Pd at the Σ5 (310)/[001] symmetric tilt GB in body-centred cubic Mo, most stable interstitial site, one solute atom per 0.78 nm²
functional: r2SCAN
remark: this method missed its lab check
energy change on moving the solute from a substitutional site in bulk Mo to the segregation site: 0.89 eV